Simulation summary

When NiZnS2 [C2/m] is calculated with PET-OMat-S (machine-learned potential), the energy of formation is -0.37 eV/atom.

We ran PBEsol on Pb4SnSe5 [I4/mmm] and found that its energy of formation is -0.52 eV/atom.

When Cs2CdSe2O6 [R-3m, rhombohedral] is calculated with PBEsol (remark: doubtful: it includes the strain energy of another functional's geometry), the energy of formation is -1.34 eV/atom.

When NbO2 (tetragonal, I41/a) is measured, the formation enthalpy is -807 kJ/mol (298 K). We ran vdW-DF2 on NbO2 [Fm-3m, cubic] and found that its energy of formation is -2.61 eV/atom.